formula & system & theory & remark & Bader charge of the reacting Ru atom at the transition state [e] & Bader charge of the reacting C atom at the transition state [e] & Bader charge of the reacting H atom at the transition state [e] \\
\hline
clean Ru(0001) surface & reaction Ti(NMe2)4 → C8H23N4Ti* + H* (by C-H scission; Ti(NMe2)4 = tetrakis(dimethylamido)titanium) at a full inhibitor layer of (dimethylamino)trimethylsilane (bound by SiMe3(NMe2) → SiC5H14N* + ½ H2; 1.9 per nm²), less one molecule per cell,, 1.57 nm² cell & r2SCAN+rVV10 & an unconfirmed saddle; the inhibitors move aside, over an unknown barrier & 0.06 & 0.21 & -0.03 \\